{"compound": "InAg₂Ca", "space_group": "Fm-3m", "system": "3 GPa", "method": "r2SCAN-L", "near-Fermi-level density of states (DOS, window half-width ≈ 0.2 eV) [states/eV per atom]": 0.432, "Fermi velocity averaged over the Fermi surface [10⁵ m/s]": 8.016}
{"compound": "Ir₃SrB₂", "space_group": "P6/mmm", "method": "optB88-vdW", "near-Fermi-level density of states (DOS, window half-width ≈ 0.2 eV) [states/eV per atom]": 0.175}
{"compound": "Co₂N", "space_group": "Pnnm", "method": "rev-vdW-DF2", "near-Fermi-level density of states (DOS, window half-width ≈ 0.2 eV) [states/eV per atom]": 0.898}
{"compound": "CdZnCaBa", "space_group": "F-43m", "method": "SCAN+rVV10", "near-Fermi-level density of states (DOS, window half-width ≈ 0.2 eV) [states/eV per atom]": 0.784, "Fermi velocity averaged over the Fermi surface [10⁵ m/s]": 4.395}
{"compound": "SnMoTa₃P₃", "space_group": "Amm2", "method": "r2SCAN+D3(BJ)-ATM", "near-Fermi-level density of states (DOS, window half-width ≈ 0.2 eV) [states/eV per atom]": 0.401}
{"compound": "In₂Ag₂MgSr", "space_group": "P-3m1", "method": "HISS", "near-Fermi-level density of states (DOS, window half-width ≈ 0.2 eV) [states/eV per atom]": 0.356}
{"compound": "ZnCoFe₂", "space_group": "P4mm", "method": "PBEsol+SOC", "near-Fermi-level density of states (DOS, window half-width ≈ 0.2 eV) [states/eV per atom]": 0.837, "largest atomic spin magnetic moment [μB]": 2.556, "largest single-atom μ_orb (magnitude) [μB]": 0.075}
{"compound": "GaLu₃N", "space_group": "Pm-3m", "system": "keeping the Sc₃GaN lattice", "method": "SCAN", "near-Fermi-level density of states (DOS, window half-width ≈ 0.2 eV) [states/eV per atom]": 0.286}
{"compound": "Cu₂RuW", "space_group": "Ama2", "method": "HSE06 hybrid DFT", "remark": "doubtful", "near-Fermi-level density of states (DOS, window half-width ≈ 0.2 eV) [states/eV per atom]": 0.497}
{"compound": "YGaH6", "space_group": "R-3m", "method": "DFT-LDA", "near-Fermi-level density of states (DOS, window half-width ≈ 0.2 eV) [states/eV per atom]": 0.103}
{"compound": "MgSr", "space_group": "Pm-3m", "method": "HSE06 hybrid DFT", "near-Fermi-level density of states (DOS, window half-width ≈ 0.2 eV) [states/eV per atom]": 0.719, "Fermi velocity averaged over the Fermi surface [10⁵ m/s]": 6.154}
{"compound": "MoIr3", "space_group": "Pm-3m", "method": "r2SCAN meta-GGA", "near-Fermi-level density of states (DOS, window half-width ≈ 0.2 eV) [states/eV per atom]": 0.761, "Fermi velocity averaged over the Fermi surface [10⁵ m/s]": 4.820, "isotropically averaged Drude plasma energy [eV]": 6.297, "bulk resistivity × MFP, directional mean [10⁻¹⁶ Ω m²]": 7.439}
{"compound": "PdTiGe", "space_group": "P-6m2", "method": "OFR2", "near-Fermi-level density of states (DOS, window half-width ≈ 0.2 eV) [states/eV per atom]": 0.484, "Fermi velocity averaged over the Fermi surface [10⁵ m/s]": 3.752}
{"compound": "Al₆ZnMg₂", "space_group": "C2/m", "method": "r2SCAN meta-GGA", "near-Fermi-level density of states (DOS, window half-width ≈ 0.2 eV) [states/eV per atom]": 0.326}
{"compound": "ZnPt₂ScLa", "space_group": "I-4m2", "system": "keeping the SrScPt₂Zn lattice", "method": "r2SCAN+SOC", "near-Fermi-level density of states (DOS, window half-width ≈ 0.2 eV) [states/eV per atom]": 0.689}
{"compound": "Ga₂ZrHf₃C₂", "space_group": "P3m1", "method": "MS-B86bl", "near-Fermi-level density of states (DOS, window half-width ≈ 0.2 eV) [states/eV per atom]": 0.298}
{"compound": "Al₂Ga₃NSb₄", "space_group": "R3m", "method": "r2SCAN meta-GGA", "near-Fermi-level density of states (DOS, window half-width ≈ 0.2 eV) [states/eV per atom]": 0.114}
{"compound": "Ti5Pt3", "space_group": "Im-3m", "system": "on the lattice of Ti5Rh3", "method": "DFT (PBEsol)", "near-Fermi-level density of states (DOS, window half-width ≈ 0.2 eV) [states/eV per atom]": 0.838}
{"compound": "CuTi₃", "space_group": "Pm-3n", "system": "keeping the Ti₃Pd lattice", "method": "HSE06 hybrid DFT", "near-Fermi-level density of states (DOS, window half-width ≈ 0.2 eV) [states/eV per atom]": 0.598}
{"compound": "Fe₂LaGe₂", "space_group": "I4/mmm", "system": "+0.8% [100] uniaxial strain", "method": "HSE06 hybrid DFT", "near-Fermi-level density of states (DOS, window half-width ≈ 0.2 eV) [states/eV per atom]": 0.321, "energy relative to the unstrained structure [meV/atom]": 0.780, "longitudinal stress in uniaxial tension (+) or compression (−) [GPa]": 1.843}
{"compound": "TiWSi", "space_group": "Pmmn", "system": "keeping the WMoSi lattice", "method": "DFT (PBEsol)", "near-Fermi-level density of states (DOS, window half-width ≈ 0.2 eV) [states/eV per atom]": 0.563, "isotropically averaged Drude plasma energy [eV]": 3.048, "bulk resistivity × MFP, directional mean [10⁻¹⁶ Ω m²]": 18.16}
{"compound": "GaSc₂Si₂", "space_group": "P4/mbm", "method": "HISS", "near-Fermi-level density of states (DOS, window half-width ≈ 0.2 eV) [states/eV per atom]": 0.245}
{"compound": "BiPbAu", "space_group": "P3m1", "method": "DFT (PBEsol)", "near-Fermi-level density of states (DOS, window half-width ≈ 0.2 eV) [states/eV per atom]": 0.473, "Fermi velocity averaged over the Fermi surface [10⁵ m/s]": 9.718}
{"compound": "ordered W₀.₅Mo₀.₅Pt₂", "space_group": "P4/mmm", "system": "+1.6% [001] uniaxial strain", "method": "optB88-vdW", "near-Fermi-level density of states (DOS, window half-width ≈ 0.2 eV) [states/eV per atom]": 0.707, "longitudinal stress in uniaxial tension (+) or compression (−) [GPa]": 4.445}